Simulation summary

Ag2 C1 O3 (C2/m, monoclinic) was studied in PW91, where its effective mass of electrons equals 0.56 m0.